First-principles data

With mBEEF, we obtain for CaAg3Ga3 (P21/m) a density of states within about 0.4 eV of the Fermi energy of 0.352 states/eV per atom.

With r²SCAN, we obtain for Ge at the As position (site 4 of 6) in Ga$_8$PAs$_6$Sb (#8) (16.7% Ge) a lattice constant a of 26.61 Å, a lattice parameter b of 3.975 Å, a c of 7.041 Å, an average of the 4 shortest interatomic distances from the doping site of 2.458 Å and a ΔV$_{atom}$/V$_{atom}$ of 0.120 %.

With BLYP, we obtain for the neutral La vacancy (next to 1 S, 2 Se and 3 Te) in La$_4$Te$_2$SeS (#10) (32-atom cell) a density of states within about 0.4 eV of the Fermi energy of 0.538 states/eV per atom.

Calculations on Hf3Zr2S8Te2 (P-3m1) with BEEF-vdW yield a density of states within about 0.4 eV of the Fermi energy of 0.229 states/eV per atom.

Calculations on Cu at the Ag position in TiMnAgS$_4$ (#74) (1 in 4) with GGA-PBEsol yield a lattice constant a of 6.994 Å, a lattice parameter b of 7.142 Å, a c of 9.982 Å, an average of the 4 shortest interatomic distances from the doping site of 2.245 Å and a ΔV$_{atom}$/V$_{atom}$ of -2.461 %.

With HSE, we obtain for Sn substituting for Al (4-fold site) in Ba5InAl5 (P-6m2) (1 in 15) a substitution energy E$_{sub}$ of -0.55 eV.

Calculations on CdHgZn2Te2Se2 (Pm) with GAM yield a polycrystalline transverse sound velocity of 1.656 km s⁻¹ and a Debye temperature (elastic) of 174.0 K.

Calculations on the neutral La vacancy (next to 3 Pd) in Pd$_5$PtLa$_8$ (#82) (28-atom cell) with r²SCAN yield an average outward displacement of the defect's nearest neighbors of 0.375 Å and a largest host-atom relaxation distance of 1.441 Å.